Computed values

harmonic transition-state theory on optB88-vdW//rev-vdW-DF2 predicts that the reaction AlH(acac)* → AlH* + acac* on Ru(0001) (acac: acetylacetonate) (remark: the same calculation in rev-vdW-DF2 missed its lab check on barriers) has a log10 of the forward rate constant in s⁻¹ at 200 °C of -2.5, a log10 of the forward rate constant in s⁻¹ at 300 °C of 0.0, a log10 of the forward rate constant in s⁻¹ at 400 °C of 1.7 and a log10 of the site-normalized backward rate constant in s⁻¹ at unit coverages, 300 °C of 10.7.
r²SCAN predicts that an interstitial H atom in hexagonal moly disilicide (remark: may be far off, from a poor partition) has a Q_Bader(H), q = +1 of -0.61 e.